1. 4H-SiC, complex formed by O in an interstitial position and C-site Cl, energetically preferred configuration in each charge state: hybrid DFT (HSE06) (remark: not checked against measurements) (+/0) thermodynamic transition level above the valence band edge 2.62 eV, pressure dependence of the (+1/0) level above E_V, d(E_T − E_V)/dP 3 meV/GPa, pressure coefficient of E_C − ε(+1/0) -1 meV/GPa
2. C (Fd-3m), S on C's site, in its lowest form at each charge: hybrid DFT (HSE06) (2+/+) thermodynamic transition level above the valence band edge 2.47 eV, pressure dependence of the (+2/+1) level above E_V, d(E_T − E_V)/dP 3 meV/GPa, pressure coefficient of E_C − ε(+2/+1) 3 meV/GPa
3. single Hf adatom on a freestanding 1T-PtSe₂ monolayer: r2SCAN+rVV10+SOC (remark: the same atoms are lower as another defect; such values missed their lab check) (+/0) thermodynamic transition level above the valence band edge -0.05 eV, (+/0) thermodynamic transition level below the conduction band edge 1.45 eV, ε(+1/0) − E_vac -5.80 eV
4. rutile TiO2 (P42/mnm), interstitial P: HSE06 + a hydrogenic model with r2SCAN's band mass (remark: a lower state may be missing; an unsure finite-size correction; the host's gap is unsure; this method missed its lab check) (5+/4+) thermodynamic transition level above the valence band edge 3.38 eV, (5+/4+) thermodynamic transition level below the conduction band edge 0.03 eV
5. wurtzite ZnO (P63mc), Co on Zn's site: r2SCAN with HSE06 band edges (remark: less sure for a partly filled d or f shell; the host's gap may be too narrow; this method missed its lab check) (+/0) thermodynamic transition level above the valence band edge 1.44 eV, (+/0) thermodynamic transition level below the conduction band edge 1.11 eV
6. WO₃ (P2₁/c), W-site Ge: hybrid DFT (HSE06) (remark: the host's gap is unsure) (3+/2+) thermodynamic transition level above the valence band edge 1.17 eV, (3+/2+) thermodynamic transition level below the conduction band edge 1.94 eV, (2+/2−) thermodynamic transition level above the valence band edge 1.43 eV, (2+/2−) thermodynamic transition level below the conduction band edge 1.68 eV
7. periclase (MgO), Mg-site Os, energetically preferred configuration in each charge state: DFT (r2SCAN) (remark: not checked against measurements) (+/0) thermodynamic transition level above the valence band edge 2.82 eV, pressure dependence of the (+1/0) level above E_V, d(E_T − E_V)/dP -3 meV/GPa, pressure coefficient of E_C − ε(+1/0) 65 meV/GPa
8. Co on Hf's site in free-standing monolayer 1T-HfS2: r2SCAN+rVV10 (remark: such values missed their lab check) (0/−) thermodynamic transition level above the valence band edge 0.39 eV, (0/−) thermodynamic transition level below the conduction band edge 1.24 eV, ε(0/-1) − E_vac -6.32 eV, (−/2−) thermodynamic transition level above the valence band edge 1.61 eV, (−/2−) thermodynamic transition level below the conduction band edge 0.02 eV, ε(-1/-2) − E_vac -5.10 eV
9. ordered Hf₀.₅Zr₀.₅O₂ (P1̄), O-site B, at the 2i position of the ordered alloy, a site surrounded by 1 Hf, 2 Zr and 1 O atoms at 2.20 Å on average: DD-RSH-CAM (3+/+) thermodynamic transition level above the valence band edge 4.37 eV, (3+/+) thermodynamic transition level below the conduction band edge 2.14 eV, (+/−) thermodynamic transition level above the valence band edge 5.31 eV, (+/−) thermodynamic transition level below the conduction band edge 1.20 eV, (−/3−) thermodynamic transition level above the valence band edge 5.42 eV, (−/3−) thermodynamic transition level below the conduction band edge 1.10 eV
10. zinc blende BN, B-site Zr: r2SCAN with HSE06 band edges (remark: not converged with the cell's size; less sure for a partly filled d or f shell; the host's gap may be too narrow; this method missed its lab check) (+/0) thermodynamic transition level above the valence band edge 4.87 eV, (+/0) thermodynamic transition level below the conduction band edge 0.92 eV
11. diamond cubic Si (Fd-3m), Fe on Si's site, net spin 4 μB at charge 0 and 5 μB at charge -1: hybrid DFT (HSE06) (remark: the spin is unsure) (0/−) thermodynamic transition level above the valence band edge 0.39 eV, (0/−) thermodynamic transition level below the conduction band edge 0.75 eV
12. zinc blende AlP, P-site Ge: r2SCAN with HSE06 band edges (remark: this method missed its lab check) (+/0) thermodynamic transition level above the valence band edge 0.41 eV, (+/0) thermodynamic transition level below the conduction band edge 1.87 eV, (0/−) thermodynamic transition level above the valence band edge 0.97 eV, (0/−) thermodynamic transition level below the conduction band edge 1.31 eV